First-principles data

| crystal | space group | method | result |
|---|---|---|---|
| Zr3ZnC | Cmmm | DFT (r2SCAN) | Zr–C nearest-neighbor distance 2.27 Å; Zr–Zn nearest-neighbor distance 2.89 Å |
| Y2FePt4Ge3 | No. 115 | DFT (r2SCAN) | Pt–Ge nearest-neighbor distance 2.40 Å; Fe–Pt nearest-neighbor distance 2.49 Å; Y–Pt nearest-neighbor distance 3.19 Å |
| LaNiPdSnSb | P4/nmm | DFT (r2SCAN) | Ni–Sb nearest-neighbor distance 2.55 Å; Pd–Sb nearest-neighbor distance 2.64 Å; Pd–Sn nearest-neighbor distance 2.70 Å; La–Ni nearest-neighbor distance 3.33 Å |
| Zn2Sn3O8 | No. 186 | DFT (r2SCAN) | Zn–O nearest-neighbor distance 2.00 Å; Sn–O nearest-neighbor distance 2.04 Å |